First-principles data

r2SCAN gives the (130) surface of Tb3Au5Zn6 (Immm) a surface energy σ of 1.22 J/m^2.
r2SCAN+rVV10 predicts that RbK2InSb2 (Ibam) (spin polarization neglected) has a V/N of 41.0 Å³ per atom.
G0W0 from r2SCAN, before the exciton gives InPa<sub>3</sub>N<sub>6</sub> (#36) a calculated E<sub>g</sub> (G0W0, no excitonic correction) of 2.89 eV.
r2SCAN predicts that CdInSbTe (#160) has an incompressibility of 42 GPa.